Simulation summary

CdI2-type PtSe$_{2}$, two-dimensional structure, 5 ML / rev-vdW-DF2 / density of states within about 0.2 eV of the Fermi level 0.192 states/eV per atom
Cd$_{2}$Zn$_{4}$S$_{3}$Te$_{3}$ (space group Cm, No. 8) / DFT (r2SCAN) / energy of formation -0.68 eV per atom
SnSi$_{2}$CGe$_{2}$ (space group I$\bar{4}$m2, No. 119) / PET-OMAD-S (machine-learned potential) / shear modulus (Hill average) 31.16 GPa / Young's modulus (Hill average) 83.83 GPa / elastic constant C11 117.2 GPa / elastic constant C12 77.26 GPa / elastic constant C13 73.45 GPa / elastic constant C33 128.7 GPa
hcp Ni (space group P63/mmc) / DFT-LDA / net moment 0.56 μB per atom [experiment: Ni (Fm-3m): saturation moment per atom 0.606 μB (at absolute zero)]
In2GaAlSb4 (space group P-42m), Mg substituting for In, 12.5% Mg / DFT (PBE) / lattice constant a 6.394 Å / lattice constant c 6.457 Å / mean distance from the doped site to its 4 nearest neighbours 2.797 Å / change in volume per atom -0.688 %
InGaAlP3 (space group C2221), (110) surface, 5.3 Å film / HSE06@PBE / electron affinity 3.29 eV
(0 0 1) NaCl-type MgTe surface, 9.0 Å thick / HSEsol / electron affinity 4.38 eV
BiInSb$_{2}$Te$_{6}$ (space group Cm, No. 8) / PBE+D3(BJ) (remark: doubtful) / density of states within about 0.2 eV of the Fermi level 0.083 states/eV per atom
HfTiS$_{2}$Se$_{2}$ (space group P2/m, No. 10), two-dimensional structure, 2 ML / LDA (VWN) / theoretical band gap 0.00 eV
B2 LuIr (space group Pm$\bar{3}$m, No. 221), Sc substituting for Lu, with 6.25% scandium / DFT (PBEsol) (remark: doubtful) / density of states within about 0.4 eV of the Fermi level 0.361 states/eV per atom
(11$\bar{2}$0) PbSnSTe surface (space group R3m, No. 160), 8.6 Å thick / hybrid DFT (HSE06) / theoretical band gap 1.30 eV
(1 1 0) chalcopyrite CuGaSe$_{2}$ surface, 6.0 Å thick / DFT-LDA / ionization potential 5.65 eV
yttrium scandium indium nitride (YSc$_{2}$InN$_{4}$) (space group I$\bar{4}$m2, No. 119), Si substituting for In, substituted fraction x = 1/4 / DFT (PBE) / lattice constant a 4.659 Å / lattice constant c 9.364 Å / mean distance from the doped site to its 6 nearest neighbours 2.217 Å / change in volume per atom -0.582 %
ordered Zr$_{0.5}$Ti$_{0.5}$Si (space group Pmc2$_{1}$, No. 26), In substituting for Si (next to 2 Si, 3 Ti and 4 Zr), substituted fraction x = 1/16 / DFT-LDA (remark: doubtful: it includes the strain energy of another functional's geometry) / substitution energy 2.15 eV
InAl3Ga2N6 (space group P1) / DFT (PBEsol) / energy of mixing from InGa5N6 and InAl5N6 in the R3 structure 4.522 meV/atom
Al$_{3}$PAsSb (space group P3m1, No. 156), Se substituting for P, substituted fraction x = 1/4 / hybrid DFT (HSE06) (remark: doubtful) / theoretical widest gap near the Fermi level 0.800 eV / net spin moment of the cell 0.000 μB / largest spin moment on one atom 0.000 μB
NbW$_{3}$Se$_{7}$S (space group Pm, No. 6) / r2SCAN+D3(BJ) / volume 20.7 Å³ per atom
Ge$_{2}$PBr, Si substituting for P in a sheet, biaxially strained in plane by +2%, doped at 1 in 8 / DFT (PBE) (remark: doubtful: it includes the strain energy of another functional's geometry) / substitution energy 1.16 eV
(0 1 0) In$_{2}$GaAlAs$_{3}$P surface (space group Cm, No. 8), 10.3 Å thick / DFT (PBEsol) / surface energy 0.67 J/m²
InGa$_{3}$Se$_{3}$S (space group P3m1, No. 156), neutral S self-interstitial, pure-element reservoirs, 32-atom supercell / PBE+D4 (remark: doubtful: it includes the strain energy of another functional's geometry) / defect formation energy -0.16 eV
Ba2IrO4 (space group I4/mmm), neutral O vacancy (next to 2 Ir), 35-atom cell, from the pure elements / DFT (PBE) (remark: doubtful: it includes the strain energy of another functional's geometry) / defect formation energy 2.99 eV
BiSbSeTe$_{2}$ (space group C2/m, No. 12), two-dimensional structure, thickness 1 layer / PBE+D3(BJ) / electron affinity 4.36 eV
Ge3C (space group P63mc), (10-10) surface, 6.2 Å film / r2SCAN+rVV10 / density of states within about 0.2 eV of the Fermi level 0.455 states/eV per atom
Sn$_{2}$GeS$_{2}$Se$_{4}$, neutral S monovacancy (next to 2 Ge and 1 Sn) in a sheet, pure-element reservoirs, 27-atom supercell / DFT (r2SCAN) (remark: doubtful: it includes the strain energy of another functional's geometry) / defect formation energy 0.99 eV
Ba2ZrSnO6 (space group Fm-3m) / MACE-MPA-0 (machine-learned potential) / shear modulus (Hill average) 83.54 GPa / Young's modulus (Hill average) 209.2 GPa / energy of mixing from BaZrO3 and BaSnO3 in the Pm-3m structure -26.53 meV/atom / Poisson's ratio (Hill average) 0.252 / longitudinal speed of sound in a polycrystal 6.263 km/s / transverse speed of sound in a polycrystal 3.606 km/s
Pb3Se2Te (space group P21/m) / PET-MAD-S 1.6 (machine-learned potential) / energy of formation -0.62 eV per atom
indium telluride (In$_{4}$Te$_{3}$) (space group R$\bar{3}$m, No. 166), neutral In antisite on the Te site (site 2 of 2), periodic cell with 28 atoms / DFT (PBEsol) / density of states within about 0.4 eV of the Fermi level 0.406 states/eV per atom
Ta$_{2}$Sn$_{2}$S$_{6}$TeSe (space group P3m1, No. 156) / rVV10 / lattice constant a 3.635 Å / lattice constant c 24.51 Å / density 5.910 g/cm³ / mean distance to the nearest neighbour 2.597 Å / mean distance from Ta to its 3 nearest neighbours 2.520 Å
CsRbB$_{2}$C$_{14}$ (space group Cm, No. 8), neutral B monovacancy, periodic cell with 36 atoms / PW91 / net spin moment of the cell 1 μB / largest spin moment on one atom 0.290 μB
α-SnO, neutral Li at an interstitial site, -0.75% biaxial (001) strain, 32-atom supercell, O-rich conditions / DFT (r2SCAN) (remark: doubtful: it includes the strain energy of another functional's geometry) / defect formation energy 0.47 eV
cadmium sulfide (CdS), (11$\bar{2}$0) slab, thickness t ≈ 8 Å / DFT (PBE) / ionization potential 6.05 eV
(0 0 1) rock-salt VC surface (space group Fm$\bar{3}$m, No. 225), 16.5 Å thick / DFT (PBEsol) / surface energy 1.48 J/m² [experiment: VC (Fm-3m): mean surface energy 1.35 J/m²]